Calculated properties

| formula | system | functional | remark | zinc 2p core-level binding energy minus its mean value in the film without defects [eV] |
|---|---|---|---|---|
| amorphous-phase InGaZnO4 | Zn atom (neighbours O at 1.89 and 1.99 Å; H at 1.57 Å; nearest metal Zn at 2.94 Å; 1.57 Å from the defect) at an O vacancy holding one H (charge +1; as H on metal; the missing O was bonded to 1 Ga and 2 Zn; nearest metals Zn at 1.8 Å, Zn at 2.6 Å, Ga at 3.5 Å, Zn at 3.6 Å and Zn at 3.6 Å) | HSE06 ΔSCF on r2SCAN geometries | not checked against measurements; a learned potential made the glass; includes a lasting rearrangement of the glass; without the cell's charged background, about 0.2 eV higher per unit of positive charge | 1.13 |